When ordered Ba0.5Ca0.5Au (space group #123) is calculated with DFT-r2SCAN, the mean interband ε2 from 800 to 2500 nm is 19.